Computed values

LaRu12B6 (R-3m, No. 166) was studied in DFT (r2SCAN) (remark: without LO-TO splitting), where its highest Γ-point phonon frequency equals 608 cm^-1.
SrLi6Zn4 (P-6m2, No. 187) was studied in MACE-MPA-0 (machine-learned potential) (remark: without LO-TO splitting), where its highest Γ-point phonon frequency equals 334 cm^-1.